Computed values

With DFT-PBEsol, we obtain for Ge_Si (next to 4 Mo, 3 Si and 3 Ti) in Mo₂Ti₄Si₅ [C2/c] (1 out of 20) a substitution energy of 0.50 eV.
With DFT (LDA), we obtain for Nb_Co in CsCl-type cobalt monosilicide [Pm3̄m] (Nb doping level: 25%) a DOS within ~0.4 eV of E_F of 0.563 states/eV per atom.